Computed values

bixbyite In2O3 in Ia-3, Zn on In's site, charge 0, spin 1/2, on the In site with 6 O at a mean 2.19 Å, about C2 symmetry, nucleus: In with 6 O at 2.12 to 2.42 Å, 2.42 Å from the atom with the most spin, mean of 2 alike / DD-PBE0 on HSE06 geometries (remark: a lower, rearranged state exists; the isotropic part lacks core polarization) / indium-115 isotropic HFC constant: -157 MHz / axial hyperfine parameter b for indium-115 (with A∥ = a + 2b): 2.04 MHz
InGaZnO4 in P2/m, oxygen self-interstitial complexed with a hafnium-for-indium substitution, Ga and Zn ordered in rows, charge 0, spin 1/2, on the In site with 6 O at a mean 2.19 Å, about Cs symmetry, nucleus: In with 6 O at 2.08 to 2.31 Å, 2.08 Å from the atom with the most spin, mean of 2 alike / DD-PBE0 on HSE06 geometries (remark: this charge is never the stable one; the isotropic part lacks core polarization) / indium-115 isotropic HFC constant: -92.3 MHz / axial hyperfine parameter b for indium-115 (with A∥ = a + 2b): -1.28 MHz